First-principles data

With PBE+D3(BJ), we obtain for a two-dimensional crystal of ordered InSe₀.₅S₀.₅ [P3m1] (4 monolayers) (remark: doubtful) an electron affinity (EA) of 5.17 eV.